Simulation summary

vacant oxygen site near the boundary between amorphous Al₂O₃ and the (2̄01) face of β-phase Ga₂O₃, within non-crystalline Al₂O₃, 3.1 Å from interface no. 1 / DFT-HSE06 (remark: one site in one model; one charge is only metastable; a lower structure may be missing; this method missed its lab check) / thermodynamic transition level ε(+2/+1) relative to the β-Ga₂O₃ VBM: 5.17 eV / thermodynamic transition level ε(+2/0) relative to the β-Ga₂O₃ VBM: 4.73 eV
vacant oxygen site near the boundary between amorphous SiO₂ and the (2̄01) face of β-phase Ga₂O₃, 1.7 Å from interface 2 on the β-Ga₂O₃ side, 3-fold Ga-coordinated site / DFT-r2SCAN (remark: one site in one model; a nearby site is lower; a lower state of another sort isn't counted; not converged with the cell's size; the same calculation in HSE06 missed its lab check) / thermodynamic transition level ε(+2/0) relative to the β-Ga₂O₃ VBM: 2.01 eV